Calculated properties

1. AuTe2I in Pmma: r²SCAN+rVV10 Au-5d N(E_F) per eV per Au atom 0.048, Te-5s N(E_F) per eV per Te atom 0.003, Te-5p N(E_F) per eV per Te atom 0.11, I-5p N(E_F) per eV per I atom 0.039
2. Co2AlSi2 in P-3m1: r²SCAN Co-3d N(E_F) per eV per Co atom 0.44, Al-3p N(E_F) per eV per Al atom 0.12, Si-3p N(E_F) per eV per Si atom 0.12